First-principles data

Ga₃Cu₂InO₆ (C2/m, monoclinic); r2SCAN+D3(BJ)-ATM; E_form: -1.48 eV/atom